Simulation summary

Cs$_{2}$SrZn$_{2}$S$_{4}$ in C2/m, monoclinic by HISS → calculated min. direct gap 3.860 eV
CaLa2ZrO6 in R-3 by HISS+SOC → calculated min. direct gap 6.744 eV, harmonic mean of the directional hole effective masses 1.719 m₀
AgCuF$_{6}$ in R$\bar{3}$, rhombohedral, (11$\bar{2}$0) surface plane, film 7.9 angstroms in thickness by HISS → calculated min. direct gap 2.204 eV, largest on-site spin moment 0.110 μ_B
ordered Mg$_{0.5}$Hg$_{0.5}$S in Pna2$_{1}$, orthorhombic, (010) surface plane, film 12.2 angstroms in thickness by HSE06 hybrid DFT → calculated min. direct gap 2.754 eV